Computed values

| crystal | symmetry | case | theory | elastic shear modulus [GPa] | modulus of elasticity in tension [GPa] |
|---|---|---|---|---|---|
| suolunite (Ca2Si2O5(OH)2·H2O) | Fdd2 | - | DFT-r2SCAN | 44 | 108 |
| tetragonal NiIrCu | P4/nmm, No. 129 | - | DFT-r2SCAN | 117 | 299 |
| triclinic Li(CF4)3(PF6) | P-1, No. 2 | - | r²SCAN+rVV10 | 5 | 12 |
| rock-salt SrSe | Fm-3m | no spin | DFT-r2SCAN | 30 | 73.5 |
| tetragonal Fe2CoPt | P4/mmm, No. 123 | - | DFT-r2SCAN | 85 | 225 |
| Mn4Ni3Cu8Al | P4/mmm | - | DFT-r2SCAN | 63 | 165 |
| tetragonal NaCaFeO2F2 | P4/nmm, No. 129 | - | r²SCAN+U | 40 | 105 |
| monoclinic Cr2VO5 | Cc, No. 9 | - | r²SCAN+U | 97 | 252 |
| tetragonal CdIn2GeAs4 | I-4, No. 82 | - | r²SCAN+rVV10 | 29 | 75 |
| Rh3Sn | I4/mmm | - | DFT-r2SCAN | 98 | 256 |
| cubic MnAs (manganese arsenide) | Fm-3m, No. 225 | - | DFT-r2SCAN | 42 | 108 |
| hexagonal Mn5Si3B | P63/mcm, No. 193 | - | DFT-r2SCAN | 110 | 271 |
| orthorhombic Zr3TaMo2B2N4 | Amm2, No. 38 | - | DFT-r2SCAN | 179 | 446 |
| monoclinic Ba4Zn3Fe2Si3O16 | P21, No. 4 | - | DFT-r2SCAN | 37 | 96 |
| tetragonal CuAlSi2N4 | I-4, No. 82 | - | DFT-r2SCAN | 135 | 339 |
| tetragonal Cs3MnBr5 | I4/mcm, No. 140 | - | r²SCAN+U+rVV10 | 8 | 20 |
| hexagonal CaCo3B2 | P6/mmm, No. 191 | - | DFT-r2SCAN | 130 | 320 |
| kesterite Ag2ZnSiS4 | - | - | DFT-r2SCAN | 19 | 52 |
| orthorhombic SiB2O5 | C2221, No. 20 | spin-paired calculation | r²SCAN+rVV10 | 18.7 | 45.3 |
| tetragonal BaRhCuGe2 | I-4m2, No. 119 | - | r²SCAN+rVV10 | 25 | 66 |
| hexagonal Ga5AlAs6 | P63cm, No. 185 | - | DFT-r2SCAN | 47 | 116 |
| Na2Ti2NbTe5 | Pmm2 | - | DFT-r2SCAN | 29 | 71 |
| triclinic Ba6In4NHOF24 | P1, No. 1 | - | DFT-r2SCAN | 21 | 56 |
| LiB3O2N2 | P-4m2 | - | DFT-r2SCAN | 161 | 399 |